Calculated properties

crystal, space group, theory, result
In₂CeRbI₆, "R3, #146", r²SCAN+U, site moments (Ce) 1.03 μB
CaMgAsI, R-3m, r²SCAN+rVV10 shifted to the HSE06 gap, refractive index at long wavelengths 2.37; electronic permittivity 5.61; refractive index at 589 nm 2.54; birefringence at long wavelengths 0.014; birefringence at 589 nm 0.033; onset of direct absorption at 1 per μm 3.44 eV
RuGd₂LiO₆, "P2₁/c, #14", HSE06 hybrid DFT, theoretical band gap 2.57 eV
NaHgScBr6, P-31c, r²SCAN+rVV10, field gradient Vzz (Na) -0.059 ×10²¹ V/m²; field gradient's asymmetry (Na) 0.00; quadrupole coupling size (Na) 0.148 MHz; highest NQR line (Na) 0.074 MHz; field gradient Vzz (Sc) -0.23 ×10²¹ V/m²; field gradient's asymmetry (Sc) 0.00
WZnCa₂N₄, "Pmn2₁, #31", r2SCAN meta-GGA, "electrons per atom (filled shells, Zn 3d) 10; band centre from the valence band top (filled shells, Zn 3d) -5.45 eV; electrons per atom (filled shells, W 5d) 3.6; band centre from the valence band top (filled shells, W 5d) -3.23 eV; electrons per atom (filled shells, N 2p) 4.5; band centre from the valence band top (filled shells, N 2p) -1.93 eV"
SnAu₂Ca₈, "C2/m, #12", r2SCAN meta-GGA, states at the Fermi level per eV per atom of its element (Ca 3d) 0.43; states at the Fermi level per eV per atom of its element (Au 5d) 0.026; states at the Fermi level per eV per atom of its element (Sn 5s) 0.008; states at the Fermi level per eV per atom of its element (Sn 5p) 0.28
CuAg₂PO₄, "P1, #1", GW (G₀W₀@r²SCAN), theoretical band gap 1.54 eV
VLaKS₄, "P1̄, #2", r²SCAN+rVV10 shifted to the HSE06 gap, refractive index at long wavelengths 2.36; electronic permittivity 5.59; refractive index at 589 nm 2.44; birefringence at long wavelengths 0.303; birefringence at 589 nm 0.870; onset of direct absorption at 1 per μm 1.85 eV
Zr8C3N4, C2/m, r2SCAN meta-GGA, formation energy -1.49 eV/atom
pyrochlore Ru₂Er₂O₇, -, r2SCAN meta-GGA, distance to the next valence band of its spin 0.02 eV
NdCeH₂Br₄, "P6̄m2, #187", r²SCAN+rVV10 shifted to the HSE06 gap, refractive index at long wavelengths 1.89; electronic permittivity 3.57; refractive index at 589 nm 1.92; birefringence at long wavelengths 0.071; birefringence at 589 nm 0.079; Abbe number 44
AlInS₃, "P2₁/m, #11", r²SCAN with spin–orbit coupling, valence spin splitting 0.00 meV; valence spin splitting coefficient α 0.00 eV Å; conduction spin splitting 0.00 meV; conduction spin splitting coefficient α 0.00 eV Å
Ba₄TeSe₃, "Pmmm, #47", r2SCAN meta-GGA, r2SCAN gap without the coupling 2.16 eV
RuRhAcO₆, "P312, #149", r2SCAN meta-GGA, "electrons per atom (filled shells, Ru 4d) 5.5; band centre from the Fermi level (filled shells, Ru 4d) -4.66 eV; electrons per atom (filled shells, O 2p) 4.7; band centre from the Fermi level (filled shells, O 2p) -3.88 eV"
InRhSc, "Cmcm, #63", r2SCAN meta-GGA, permittivity at 633 nm (ε1) -1.8; permittivity at 633 nm (ε2) 19
TlLiTeSe₃, "Cmcm, #63", r²SCAN+rVV10, field gradient Vzz (Li) 0.04 ×10²¹ V/m²; field gradient's asymmetry (Li) 0.98; quadrupole coupling size (Li) 0.039 MHz; highest NQR line (Li) 0.022 MHz; field gradient Vzz (Tl) -4.77 ×10²¹ V/m²; field gradient's asymmetry (Tl) 0.61